Simulation summary

transition-state theory on r2SCAN+rVV10 gives the reaction Ti-O + CH3OH → Ti-OCH3 + H-O of one molecule with one Ti-O bond in amorphous TiO2 (at one 1.97 Å bond picked as typical, with the attacked Ti bonded to 6 O, and the leaving O to 3 Ti at angles of 102° and 145° to the bond) (remark: not checked against measurements; a learned potential made the glass; other bonds change too; includes the molecule's move from another atom, where it may react more easily; the attacked bond doesn't fully break; no tunnelling or back reaction) a log₁₀(k_0/s⁻¹) at 25 °C, with the zero-point term absorbed into the prefactor k_0 of 13.9, a log₁₀(k_0/s⁻¹) at 400 °C, with the zero-point term absorbed into the prefactor k_0 of 13.5 and a log₁₀(k_0/s⁻¹) at 900 °C, with the zero-point term absorbed into the prefactor k_0 of 13.5.

transition-state theory on r2SCAN+rVV10 gives the reaction Y-O + NH3 → Y-NH2 + H-O of one molecule with one Y-O bond in amorphous Y2Si2O7 (at one 2.3 Å bond picked as typical, with the attacked Y bonded to 7 O, and the leaving O to 4 Y at angles of 98°, 105° and 125° to the bond) (remark: not checked against measurements; a learned potential made the glass; other bonds change too; the attacked bond doesn't fully break; no tunnelling or back reaction) a log₁₀(k_0/s⁻¹) at 25 °C, with the zero-point term absorbed into the prefactor k_0 of 14.5, a log₁₀(k_0/s⁻¹) at 400 °C, with the zero-point term absorbed into the prefactor k_0 of 13.4 and a log₁₀(k_0/s⁻¹) at 900 °C, with the zero-point term absorbed into the prefactor k_0 of 13.1.

transition-state theory on r2SCAN+rVV10 gives the reaction Si-Si + HBr → Si-Br + H-Si of one molecule with one Si-Si bond in hydrogenated amorphous silicon carbide (a-SiC:H, 42 at.% H, Si40C44H60 cell) (local environment of one typical 2.31 Å bond: 1 H, 2 C and 1 Si around the attacked Si, 2 C and 2 Si around the departing Si, with angles of 103°, 113° and 114° to the bond at the latter) (remark: not checked against measurements; the glass is a bond-switching model; other bonds change too; the highest of 2 saddles; no tunnelling or back reaction) a log₁₀(k_0/s⁻¹) at 900 °C, with the zero-point term absorbed into the prefactor k_0 of 13.1.

transition-state theory on r2SCAN+rVV10 gives the reaction Si-H + H2 → Si-H + H2 of one molecule with one Si-H bond in silicon-rich hydrogenated amorphous silicon nitride (SiN:H) with 13% H (modelled as Si52N56H16) (at one 1.49 Å bond picked as typical, with the attacked Si bonded to 1 H, 1 N and 2 Si, and the leaving H to 1 Si) (remark: not checked against measurements; the glass is a bond-switching model; other bonds change too; no tunnelling or back reaction) a log₁₀(k_0/s⁻¹) at 25 °C, with the zero-point term absorbed into the prefactor k_0 of 13.5, a log10 of the reaction rate constant k in s⁻¹ at 400 °C, starting from the molecular precursor state beside the bond of -2.8, a log₁₀ k_eff (effective rate per bond in s⁻¹, equilibrium with 1 bar gas, 400 °C) of -12.6, a log₁₀(k_0/s⁻¹) at 400 °C, with the zero-point term absorbed into the prefactor k_0 of 12.9, a log10 of the reaction rate constant k in s⁻¹ at 900 °C, starting from the molecular precursor state beside the bond of 3.7 and a log₁₀ k_eff (effective rate per bond in s⁻¹, equilibrium with 1 bar gas, 900 °C) of -4.4.

transition-state theory on r2SCAN+rVV10 predicts that the reaction Si-Si + H2 → Si-H + H-Si of one molecule with one Si-Si bond in a-SiO_x with x = 1.5 (simulation cell: Si44O66) (at one 2.41 Å bond picked as typical, with the attacked Si bonded to 4 Si, and the leaving Si to 2 O and 2 Si at angles of 102°, 110° and 118° to the bond) (remark: not checked against measurements; the glass is a bond-switching model; other bonds change too; no tunnelling or back reaction) has a log₁₀(k_0/s⁻¹) at 25 °C, with the zero-point term absorbed into the prefactor k_0 of 9.9, a log10 of the reaction rate constant k in s⁻¹ at 400 °C, starting from the molecular precursor state beside the bond of -7.8, a log₁₀ k_eff (effective rate per bond in s⁻¹, equilibrium with 1 bar gas, 400 °C) of -10.1, a log₁₀(k_0/s⁻¹) at 400 °C, with the zero-point term absorbed into the prefactor k_0 of 9.6, a log10 of the reaction rate constant k in s⁻¹ at 900 °C, starting from the molecular precursor state beside the bond of -0.6 and a log₁₀ k_eff (effective rate per bond in s⁻¹, equilibrium with 1 bar gas, 900 °C) of -3.0.

transition-state theory on r2SCAN+rVV10 gives the reaction Hf-N + H2 → Hf-H + H-N of one molecule with one Hf-N bond in Hf2Si2O5N2 glass (reactive Hf–N bond of 2.05 Å, one chosen for a low product, attacked Hf bound to 3 N and 3 O, leaving N bound to 1 Si and 2 Hf, angles 116° and 130° to the bond) (remark: not checked against measurements; a learned potential made the glass; the attacked bond doesn't fully break; no tunnelling or back reaction) a log₁₀(k_0/s⁻¹) at 25 °C, with the zero-point term absorbed into the prefactor k_0 of 13.5, a log₁₀(k_0/s⁻¹) at 400 °C, with the zero-point term absorbed into the prefactor k_0 of 13.0 and a log₁₀(k_0/s⁻¹) at 900 °C, with the zero-point term absorbed into the prefactor k_0 of 12.7.

transition-state theory on r2SCAN+rVV10 predicts that the reaction Ge-Se + H2S → Ge-SH + H-Se of one molecule with one Ge-Se bond in GeSe2 glass (at one Ge–Se–Ge linkage of 81°, 2.38 Å breaking bond selected for a low-energy final state, target Ge bonded to 4 Se, leaving Se to 2 Ge) (remark: not checked against measurements; a learned potential made the glass; no tunnelling or back reaction) has a log₁₀(k_0/s⁻¹) at 900 °C, with the zero-point term absorbed into the prefactor k_0 of 11.4.

transition-state theory on r2SCAN+rVV10 gives the reaction Si-C + H2 → Si-H + H-C of one molecule with one Si-C bond in amorphous Si46N32C26H28 (SiCN:H, [H] = 21 at.%) (scission of a representative 1.91 Å bond, with 2 N and 2 C around the attacked silicon and 1 H and 3 Si around the leaving carbon, whose other bonds lie 97°, 112° and 127° from it) (remark: not checked against measurements; the glass is a bond-switching model; other bonds change too; no tunnelling or back reaction) a log₁₀(k_0/s⁻¹) at 25 °C, with the zero-point term absorbed into the prefactor k_0 of 10.1, a log₁₀(k_0/s⁻¹) at 400 °C, with the zero-point term absorbed into the prefactor k_0 of 10.1 and a log₁₀(k_0/s⁻¹) at 900 °C, with the zero-point term absorbed into the prefactor k_0 of 10.0.